Calculated properties

crystal & space group & system & functional & remark & specific surface energy [J/m^2] \\
\hline
NaGeSbTe3(11-20) surface & P3m1, trigonal & - & r2SCAN+rVV10 & - & 0.46 \\
SrNiGe2 & Cmcm & (100) surface, no spin & r2SCAN & - & 0.99 \\
Nb2Co(301) surface & I4/mcm, tetragonal & no spin & r2SCAN & - & 2.79 \\
GeTe2(100) surface & I-42d, tetragonal & - & r2SCAN+rVV10 & - & 0.39 \\
Cu2ZnSnSeS3(100) surface & Cm, monoclinic & - & r2SCAN & may be polar & 0.49 \\
ordered In0.75Ga0.25Sb(310) surface & P-43m, cubic & - & r2SCAN+rVV10 & - & 0.51 \\
LaZrSbO6 & Pna21 & (310) surface & r2SCAN & - & 1.22 \\
Ni2Se3(10-13) surface & P-31c, trigonal & - & r2SCAN+rVV10 & - & 0.71 \\